Computed values

[LDA] AlIn [P4/mmm, tetragonal]: electronic density of states near the Fermi level (within about 0.2 eV) = 0.414 states/eV per atom, mean Fermi speed = 14.51 10⁵ m/s
[GGA-PBEsol] Cu₂MnGaSe₄ [I4̄, tetragonal], (001) biaxial strain, ε_∥ = +1.6%, ε_⊥ = 0: electronic density of states near the Fermi level (within about 0.2 eV) = 0.360 states/eV per atom, spin polarization near E_F = 97.99 %, highest spin moment of any atom = 4.110 μ_B
[LDA] MgCu₃S₄ [P4mm, tetragonal]: electronic density of states near the Fermi level (within about 0.2 eV) = 0.316 states/eV per atom
[r²SCAN] Bi₂RuFeO₆ [P4/mmm, tetragonal], under 8 GPa: electronic density of states near the Fermi level (within about 0.2 eV) = 0.297 states/eV per atom, spin polarization near E_F = -59.05 %, highest spin moment of any atom = 3.613 μ_B
[GGA-PBEsol] Pd₃Cu₃Sn₂ [R3̄m, rhombohedral], under 4 GPa: electronic density of states near the Fermi level (within about 0.2 eV) = 0.300 states/eV per atom
[GGA-PBEsol] TiSSe, two-dimensional structure (remark: doubtful): electronic density of states near the Fermi level (within about 0.2 eV) = 0.180 states/eV per atom
[rev-vdW-DF2] VReSe₄ [P6̄m2, hexagonal]: electronic density of states near the Fermi level (within about 0.2 eV) = 0.763 states/eV per atom, spin polarization near E_F = -7.40 %, highest spin moment of any atom = 0.545 μ_B
[LDA] Ti₃WIrCu₅ [Amm2, orthorhombic], under 8 GPa: electronic density of states near the Fermi level (within about 0.2 eV) = 0.683 states/eV per atom
[AM05] NbVN2 [Pmm2], +1.6% biaxial strain in the (001) plane: electronic density of states near the Fermi level (within about 0.2 eV) = 0.129 states/eV per atom
[GGA-PBE] CaGaAl₂As [P3m1, trigonal], uniaxially strained by -1% along [0001]: electronic density of states near the Fermi level (within about 0.2 eV) = 0.231 states/eV per atom, E_strained − E_unstrained = 0.579 meV/atom, σ_uniaxial (tensile > 0) = -0.703 GPa
[PW91+SOC] Na₂BaNI [P4/mmm, tetragonal]: electronic density of states near the Fermi level (within about 0.2 eV) = 0.313 states/eV per atom
[r2SCAN+D3(BJ)] Sr2CuO2I2 [I4/mmm] (remark: doubtful): electronic density of states near the Fermi level (within about 0.2 eV) = 0.136 states/eV per atom
[GGA-PBEsol] CoPt₃GeSi₃ [Pm, monoclinic], +1% (010) biaxial strain: electronic density of states near the Fermi level (within about 0.2 eV) = 0.301 states/eV per atom
[revPBE+D3] GaAlNAs [P3m1, trigonal], (0001) biaxial strain, ε_∥ = -3%, ε_⊥ = 0: electronic density of states near the Fermi level (within about 0.2 eV) = 0.143 states/eV per atom
[GGA-PBEsol] Ca2Ag3Ga3 [Pm], -1.5% biaxial strain in the (010) plane: electronic density of states near the Fermi level (within about 0.2 eV) = 0.471 states/eV per atom
[GGA-PBEsol] Mg2CdWTe6 [Imm2] (remark: doubtful): electronic density of states near the Fermi level (within about 0.2 eV) = 0.206 states/eV per atom
[optB88-vdW] Cd4S2SeTe [P4mm]: electronic density of states near the Fermi level (within about 0.2 eV) = 0.126 states/eV per atom, Hill shear modulus = 18.04 GPa, polycrystalline Young's modulus (Hill) = 47.61 GPa, ν_H = 0.320
[GGA-PBEsol] TiVMoN₃ [P3m1, trigonal], under 4.5 GPa: electronic density of states near the Fermi level (within about 0.2 eV) = 0.513 states/eV per atom
[GFN1-xTB (tight binding)] NbW₂S₅Se, two-dimensional structure, uniaxial strain of +1.5% parallel to the shortest primitive vector: electronic density of states near the Fermi level (within about 0.2 eV) = 0.613 states/eV per atom, E_strained − E_unstrained = 1.594 meV/atom, uniaxial stress (tension positive) = 1.229 N/m
[GGA-PBEsol] Li₂SrGa₂ [I4/mmm, tetragonal], (001) biaxial strain, ε_∥ = +3%, ε_⊥ = 0: electronic density of states near the Fermi level (within about 0.2 eV) = 0.320 states/eV per atom, E_strained − E_unstrained = 7.718 meV/atom, mean biaxial stress (tension positive) = 1.919 GPa
[GGA-PBEsol] AuCuSnBi [Pmm2, orthorhombic]: electronic density of states near the Fermi level (within about 0.2 eV) = 0.412 states/eV per atom
[GGA-PBEsol] NiCuIn₃ [P3m1, trigonal], uniaxially strained by -1.5% along [11̄00]: electronic density of states near the Fermi level (within about 0.2 eV) = 0.230 states/eV per atom, E_strained − E_unstrained = 1.395 meV/atom, σ_uniaxial (tensile > 0) = -1.558 GPa
[LAK] Ti₂PtSe₂Te₄ [P3m1, trigonal], uniaxially strained by -4.5% along [112̄0]: electronic density of states near the Fermi level (within about 0.2 eV) = 0.352 states/eV per atom
[GGA-PBE] Tl-1201 (Ba₂CuTlO₅), (001) biaxial strain, ε_∥ = +3%, ε_⊥ = 0 (remark: doubtful): electronic density of states near the Fermi level (within about 0.2 eV) = 0.767 states/eV per atom, E_strained − E_unstrained = 16.23 meV/atom
[optB88-vdW] VTaC2 [R-3m]: electronic density of states near the Fermi level (within about 0.2 eV) = 0.430 states/eV per atom, mean Fermi speed = 4.657 10⁵ m/s
[r²SCAN] TaSbBr, two-dimensional structure: electronic density of states near the Fermi level (within about 0.2 eV) = 0.570 states/eV per atom
[r²SCAN] Ba₂MnFeO₆ [P4/mmm, tetragonal]: electronic density of states near the Fermi level (within about 0.2 eV) = 0.104 states/eV per atom, spin polarization near E_F = 82.06 %, highest spin moment of any atom = 3.155 μ_B
[GGA-PBE] Sc₂Pb [P6₃/mmc, hexagonal]: electronic density of states near the Fermi level (within about 0.2 eV) = 1.684 states/eV per atom
[r2SCAN+D3(BJ)] GeSiP₂Cl₂ [Pmm2, orthorhombic]: electronic density of states near the Fermi level (within about 0.2 eV) = 0.309 states/eV per atom
[GGA-PBEsol] InGaSb₂N₄ [P3m1, trigonal]: electronic density of states near the Fermi level (within about 0.2 eV) = 0.240 states/eV per atom
[GGA-PBE] ZrSeTe [P-6m2] (remark: doubtful): electronic density of states near the Fermi level (within about 0.2 eV) = 0.395 states/eV per atom
[GGA-PBE] Hg₄S₃Se [R3̄m, rhombohedral], under 1.5 GPa: electronic density of states near the Fermi level (within about 0.2 eV) = 0.434 states/eV per atom